Computed values

Q: What does r²SCAN give for orthorhombic HfSe3 (hafnium triselenide) (Cmcm, #63) (remark: doubtful: it includes the strain energy of another functional's geometry)?
A: The energy of formation is -1.16 eV per atom.

Task: estimate the PET-OMat-S (machine-learned potential) result for tetragonal Ti6In2N (P4/mmm, #123).
Answer: bulk modulus 121 GPa